First-principles data

According to DFT-PBEsol, InN5Sc4 in #87 (+1.5% biaxial strain in (001), no Poisson relaxation) has a m_h* (harmonic average over directions) of 0.432 m_0, a strain energy E_s of 7.148 meV atom⁻¹ and a mean biaxial stress (tension positive) of 6.687 GPa.